Formula  Space group  System  Functional  Remark  Result
Si₂Ge₃C  Imm2, No. 44  P = 20 GPa  MS-B86bl  -  density of states N(E) averaged over approximately E_F ± 0.2 eV 0.040 states/eV per atom
Pb₂CoZnO₂Se₂  P3m1, No. 156  -  HSE06  not the ground state; without LO-TO splitting  ω_max(Γ) 575 cm⁻¹
MgZnY₄O₈  F-43m, No. 216  -  MACE-MPA-0 (machine-learned potential)  -  average volume per atom 14.7 Å^3/atom
Al3In3SbAs5  Cm  -  PBEsol  -  heat of formation -0.09 eV/atom
Li₃CoNi₅Ge₃  Imm2, No. 44  -  PBEsol  -  B_0 154 GPa
VPd  P2/m  -  SevenNet-l3i5 (machine-learned potential)  -  Voigt–Reuss–Hill shear modulus 48.83 GPa; VRH Young's modulus 135.2 GPa; ν_H 0.384; isotropic aggregate V_P 5.302 km/s; polycrystalline shear wave velocity 2.300 km/s; Debye temperature derived from elastic moduli 319.8 K
Mg3Zr  P-6m2  -  r2SCAN  -  (ρλ)_ab 11.82 10⁻¹⁶ Ω m²; bulk resistivity × MFP, c direction 18.19 10⁻¹⁶ Ω m²
Pb4Se2STe  Pm  -  PBEsol  -  average nearest-neighbor distance at the 4-coordinate Pb site 2.992 Å
FrBaF₃  R3c, No. 161  -  PBEsol  -  B_0 33 GPa
Mo₂NiSi₂  P4/mbm, No. 127  -  r2SCAN+rVV10  -  average volume per atom 13.2 Å^3/atom
K2GaBC2  C2/m  -  HSE06  -  density of states N(E) averaged over approximately E_F ± 0.4 eV 0.044 states/eV per atom; KBC–KGaC mixing energy (P63/mmc endmembers as reference) 123.5 meV per atom
ZnCuAl  Ama2, No. 40  -  HSE06  -  density of states N(E) averaged over approximately E_F ± 0.2 eV 0.115 states/eV per atom